[optB88-vdW] Ti3NbGe5Si3 (space group P2, No. 3), Zn_Ge (next to 4 Ge, 1 Nb, 5 Si and 4 Ti), sublattice concentration 1/15 (remark: doubtful: it includes the strain energy of another functional's geometry): ΔE_sub = 0.06 eV
[HSE06 hybrid DFT] Nb5MoSn2 (space group P-4m2): ΔHf = -0.25 eV per atom
[DD-r²SCANH] magnesium metasilicate post-perovskite: calculated maximum gap around the Fermi energy = 9.063 eV, calculated E_LUMO − E_HOMO = 9.063 eV; vs observed: MgSiO3 (enstatite, Pbca): band gap = 8.8 eV (300 K, normal-incidence specular reflectance)
[r2SCAN meta-GGA] vanadium molybdenum silicide (V2MoSi2) (space group P4/mbm, No. 127): electronic DOS in a window of about ±0.4 eV centered on the Fermi energy = 0.740 states/eV per atom
[DFT (PBEsol)] Au5Sn intermetallic (space group R32, No. 155), In_Sn, sublattice concentration 1/4: electronic DOS in a window of about ±0.4 eV centered on the Fermi energy = 0.284 states/eV per atom
[AM05] magnesium nickel arsenide (Mg2Ni3As) (space group R-3m, No. 166), Mn_Ni, sublattice concentration 1/12: electronic DOS in a window of about ±0.4 eV centered on the Fermi energy = 0.516 states/eV per atom, spin polarization near EF = -2.79 %, total magnetization of the cell = 2.534 Bohr magnetons, largest on-site spin moment = 2.741 Bohr magnetons
[HSE06 hybrid DFT] FePd3 (space group I4/mmm), (100) surface, 7.7 Å film: work function = 4.68 eV
[PET-OMat-S (machine-learned potential)] Ga3AlN2P2 (space group R3m, No. 160): elastic constant C44 = 54.78 GPa, Poisson's ratio (Hill) = 0.259, Vickers hardness (empirical model) = 8.591 GPa
[vdW-DF-C09] titanium aluminum carbide (Ti2AlC) (space group R-3m, No. 166), V_Ti^{0}, 28-atom supercell, elemental reference states (remark: doubtful: it includes the strain energy of another functional's geometry): formation enthalpy = 5.34 eV
[r2SCAN meta-GGA] Ru4Rh3 intermetallic (space group P63/m, No. 176), (0001) facet, 4.3 Å thick layer: calculated band gap = 0.00 eV
[DFT (PBEsol)] Mn6GeSi (space group P4/mmm), neutral Si-on-Mn antisite (next to 8 Mn and 4 Si), 32-atom cell, from the pure elements: formation enthalpy = -0.71 eV
[DFT (PBEsol)] Pb3Sn2Se5 (space group R-3m): atomic volume = 27.5 Å3/atom
[HSE06 hybrid DFT] Ru3Pt intermetallic (space group P63/mmc, No. 194), Mn_Ru, 16.7% Mn-doped: electronic DOS in a window of about ±0.4 eV centered on the Fermi energy = 0.648 states/eV per atom, spin polarization near EF = 11.39 %, total magnetization of the cell = 1.458 Bohr magnetons, largest on-site spin moment = 3.982 Bohr magnetons
[BLYP] hafnium gallium nitride (Hf2GaN) (space group R-3m, No. 166), (11-20) facet, 6.4 Å thick layer: electronic DOS in a window of about ±0.2 eV centered on the Fermi energy = 0.559 states/eV per atom
[r²SCAN+SOC] Sn3Ge2Si7 (space group P3m1, No. 156), Al_Si (site 7 of 7), sublattice concentration 1/21 (remark: doubtful: it includes the strain energy of another functional's geometry): ΔE_sub = 0.52 eV
[DFT-LDA] molybdenum zinc indium fluoride (MoZnInF6) (space group P312, No. 149), Zn_i^{0}, periodic cell with 27 atoms: total magnetization of the cell = 9 Bohr magnetons, largest on-site spin moment = 2.375 Bohr magnetons